When SnNiBaGe$_2$ [I4mm] is calculated with BEEF-vdW, the density of states within about 0.2 eV of the Fermi energy is 0.442 states/eV per atom.

We ran OFR2 on V$_3$TaCN [Cm] (remark: doubtful: the cells may differ in a second way, such as a distortion that only some of them made, so their differences needn't come from the stated change) and found that its density of states within about 0.2 eV of the Fermi energy is 0.566 states/eV per atom.

When InTlS [Cmcm] (biaxially strained by -1.6% in the (001) plane) is calculated with MVS, the density of states within about 0.2 eV of the Fermi energy is 0.154 states/eV per atom.

We ran vdW-DF-cx on CuTi$_3$ [Pm-3n] (remark: doubtful: the average over energy may be far from the value at the Fermi level itself, and can even change the other way) and found that its density of states within about 0.2 eV of the Fermi energy is 1.258 states/eV per atom.

We ran HSE06 on Bi$_3$GaIn$_2$ [Cm] and found that its density of states within about 0.2 eV of the Fermi energy is 0.376 states/eV per atom.

When PdNb$_3$ [Pm-3n] is calculated with BEEF-vdW, the density of states within about 0.2 eV of the Fermi energy is 1.299 states/eV per atom, the VRH shear modulus G is 69.68 GPa, the Young's modulus (Voigt–Reuss–Hill average) is 185.3 GPa, the elastic stiffness constant C$_{11}$ is 334.7 GPa, the elastic stiffness constant C$_{12}$ is 104.4 GPa and the elastic stiffness constant C$_{44}$ is 49.18 GPa.

We ran optB86b-vdW on AlGaPd$_2$Ag$_4$ [P-6m2] and found that its density of states within about 0.2 eV of the Fermi energy is 0.397 states/eV per atom.

When InCu$_4$Ca [F-43m] (+1.5% strain along [001], no Poisson relaxation) is calculated with LDA (VWN), the density of states within about 0.2 eV of the Fermi energy is 0.475 states/eV per atom.

We ran PBEsol on VRhSb [F-43m] (at 2.5 GPa) and found that its density of states within about 0.2 eV of the Fermi energy is 0.888 states/eV per atom, its ⟨v$_F$⟩ is 1.715 10⁵ m/s, its spin polarisation near the Fermi level is 99.36 % and its highest spin moment of any atom is 1.088 μ_B.

We ran WC on AgCu$_3$LuMg [R3m] (constrained to the MgScCu$_3$Ag lattice) and found that its density of states within about 0.2 eV of the Fermi energy is 0.492 states/eV per atom.

We ran HSE06 on RhRuTiGe [F-43m] and found that its density of states within about 0.2 eV of the Fermi energy is 0.925 states/eV per atom and its ⟨v$_F$⟩ is 2.231 10⁵ m/s.

We ran optB88-vdW on Fe3PtNi2 [Cmmm] and found that its density of states within about 0.2 eV of the Fermi energy is 0.601 states/eV per atom, its spin polarisation near the Fermi level is -41.51 % and its highest spin moment of any atom is 2.680 μ_B.

In experiments on unstrained Mn3Ga (D0_22, I4/mmm), the ordered moment is 3.29 μB (for Mn, 2b site, total magnitude, tilted 21 deg from c-axis, neutron diffraction). When D022-Mn3Ga [I4/mmm] (+2% uniaxial strain along [001], other dimensions held) is calculated with r2SCAN+rVV10, the density of states within about 0.2 eV of the Fermi energy is 0.529 states/eV per atom, the ⟨v$_F$⟩ is 3.381 10⁵ m/s, the spin polarisation near the Fermi level is -67.04 %, the highest spin moment of any atom is 3.796 μ_B, the total energy per atom referenced to zero strain is 2.630 meV/atom and the uniaxial stress (+ tensile, − compressive) is 3.189 GPa.

When Zn$_2$ScSi [P4/mmm] is calculated with TPSS, the density of states within about 0.2 eV of the Fermi energy is 0.265 states/eV per atom and the ⟨v$_F$⟩ is 8.471 10⁵ m/s.

We ran HSE06 on Mo$_2$TiHfSi$_4$ [Pm] and found that its density of states within about 0.2 eV of the Fermi energy is 0.220 states/eV per atom.

When Co3CuAl2 [P4mm] (+3% biaxial strain in the (001) plane) is calculated with optB88-vdW, the density of states within about 0.2 eV of the Fermi energy is 0.812 states/eV per atom, the spin polarisation near the Fermi level is -39.45 %, the highest spin moment of any atom is 1.353 μ_B, the total energy per atom referenced to zero strain is 8.314 meV/atom and the mean in-plane stress (negative in compression) is 3.717 GPa.

We ran MS2 on Ir$_2$Zr$_2$La [I4/mmm] (external pressure of 2 GPa) and found that its density of states within about 0.2 eV of the Fermi energy is 0.730 states/eV per atom.

We ran HSE06 on AuLaAs [P6$_3$/mmc] and found that its density of states within about 0.2 eV of the Fermi energy is 0.606 states/eV per atom, its VRH shear modulus G is 46.95 GPa, its Young's modulus (Voigt–Reuss–Hill average) is 120.1 GPa, its elastic stiffness constant C$_{11}$ is 177.7 GPa, its elastic stiffness constant C$_{12}$ is 81.37 GPa and its elastic stiffness constant C$_{13}$ is 53.66 GPa.

When InBNAs [R3m] (under +1.5% shear between [1-100] and [0001]) is calculated with WC, the density of states within about 0.2 eV of the Fermi energy is 0.036 states/eV per atom, the total energy per atom referenced to zero strain is 0.445 meV/atom and the shearing stress (τ) is 0.631 GPa.

We ran MS-PBEl on PtMg$_2$Ba [R3m] and found that its density of states within about 0.2 eV of the Fermi energy is 0.600 states/eV per atom and its ⟨v$_F$⟩ is 4.747 10⁵ m/s.

We ran HSE06 on AlCo$_2$Mn [Fm-3m] (+1.6% biaxial strain in (001), no Poisson relaxation) and found that its density of states within about 0.2 eV of the Fermi energy is 0.344 states/eV per atom, its spin polarisation near the Fermi level is -24.22 % and its highest spin moment of any atom is 4.030 μ_B.

When MnPt3Ga2 [P-3m1] is calculated with WC (remark: not the ground state), the density of states within about 0.2 eV of the Fermi energy is 0.432 states/eV per atom, the spin polarisation near the Fermi level is -7.13 % and the highest spin moment of any atom is 3.810 μ_B.

When PtTi$_3$N [Pmmm] is calculated with PBEsol, the density of states within about 0.2 eV of the Fermi energy is 0.885 states/eV per atom.

When GaAuNi$_2$ [Fm-3m] is calculated with LDA (VWN), the density of states within about 0.2 eV of the Fermi energy is 0.576 states/eV per atom and the ⟨v$_F$⟩ is 5.487 10⁵ m/s.